{"compound": "Re3Fe3Pd2", "space_group": "Amm2", "method": "MACE-MPA-0 (machine-learned potential)", "minimum optical phonon frequency ω_min at the Γ point (imaginary modes negative) [cm⁻¹]": 81.16}
{"compound": "YSeH", "space_group": "P6̄m2", "system": "+1.2% uniaxial strain along [11-20]", "method": "DFT (PBEsol)", "minimum optical phonon frequency ω_min at the Γ point (imaginary modes negative) [cm⁻¹]": 188.7}
{"compound": "ordered Hf₀.₇₅Zr₀.₂₅O₂", "space_group": "P4̄2m", "system": "-2% uniaxial strain along [001]", "method": "DFT (PBEsol)", "minimum optical phonon frequency ω_min at the Γ point (imaginary modes negative) [cm⁻¹]": 92.05, "direction-averaged optical dielectric constant": 5.331, "orientationally averaged refractive index in the long-wavelength limit": 2.309, "signed birefringence (n_ε − n_ω)": -0.120}
{"compound": "TaW₂CN₂", "space_group": "Amm2", "method": "PET-OMat-S (machine-learned potential)", "minimum optical phonon frequency ω_min at the Γ point (imaginary modes negative) [cm⁻¹]": 122.3}
{"compound": "ordered LaNi₄In₀.₅Ga₀.₅", "space_group": "P6̄m2", "method": "MACE-MPA-0 (machine-learned potential)", "minimum optical phonon frequency ω_min at the Γ point (imaginary modes negative) [cm⁻¹]": 29.78}
{"compound": "Nb₂ZrPdSi₄", "space_group": "Pm", "method": "PET-OMat-S (machine-learned potential)", "minimum optical phonon frequency ω_min at the Γ point (imaginary modes negative) [cm⁻¹]": 48.76}
{"compound": "Re₂MoO₉", "space_group": "Cmmm", "method": "PET-OMAD-S (machine-learned potential)", "minimum optical phonon frequency ω_min at the Γ point (imaginary modes negative) [cm⁻¹]": 39.49}
{"compound": "ordered MgS₀.₂₅Te₀.₇₅", "space_group": "P4̄m2", "system": "+1.5% biaxial strain in the (001) plane", "method": "optB88-vdW", "minimum optical phonon frequency ω_min at the Γ point (imaginary modes negative) [cm⁻¹]": 52.96}